At the r2SCAN+rVV10 level, the etch step (*N)3Si(NH2) + HF(g) + HF(g) → (*N)3SiF + HF(g) + NH3(g) (HF replacing NH2, with a second HF as the proton's relay) on Si3N4 (amorphous, surface NH2: 4.3 nm⁻², surface NH: 4.3 nm⁻²) (initial d(Si-N) = 1.72, 1.75, 1.77, 1.77 Å at the reacting Si, 1.72 Å bond broken, cell area 1.16 nm²) (remark: its edge-sharing tetrahedra may be unusually reactive; one patch of a glass that a learned potential made; one site of one small amorphous model; the surface is metastable, as it has a lower form) shows a vacuum-referenced energy of the slab's highest occupied state after reaction and desorption of any volatile product of -4.72 eV, a vacuum-aligned lowest unoccupied level of the product slab, free of gaseous products of -0.85 eV and a change in outward dipole moment per cell after the reaction step and removal of any gaseous product, relative to the surface before the step of -0.14 e Å. According to r2SCAN+rVV10, the etch step (*Ge)GeBr3 → *GeBr + GeBr2(g) (GeBr2 leaving; once the site has reacted with 2 Br2) on Ge(100)(2×1) with two Br atoms per dimer (one on each Ge) (cell area 1.28 nm²) (remark: includes the strain of a crowded layer; its k-points omit Γ, so the gap may be too wide; may include the relief of strain in an etched pit; other bonds change too) has a vacuum-referenced energy of the slab's highest occupied state after reaction and desorption of any volatile product of -6.08 eV and a vacuum-aligned lowest unoccupied level of the product slab, free of gaseous products of -4.95 eV. At the r2SCAN+rVV10 level, the etch step (*O)3Si(OH) + HCl(g) → (*O)3SiCl + H2O(g) (HCl replacing OH) on amorphous SiO2 with a free OH density of 1.4 nm⁻² (initial d(Si-O) = 1.62, 1.64, 1.64, 1.66 Å at the reacting Si, 1.62 Å bond broken, cell area 1.45 nm²) (remark: one patch of a glass that a learned potential made; one site of one small amorphous model; the surface is metastable, as it has a lower form) shows a highest occupied level of the slab relative to the vacuum level before reaction of -8.00 eV and an energy of the lowest unoccupied state of the initial slab, referenced to vacuum of -2.21 eV. According to r2SCAN+rVV10, the etch step Cl2(g) → Cl (held as an anion, near the surface but with no covalent bond to it) + Cl (on 3 Mo) (Cl2 breaking its Cl-Cl bond) on monolayer MoS2, with one top S in 16 missing (1.40 nm² cell) (remark: its k-points omit Γ, so the gap may be too wide) has a highest occupied level of the slab relative to the vacuum level before reaction of -6.07 eV and an energy of the lowest unoccupied state of the initial slab, referenced to vacuum of -4.85 eV.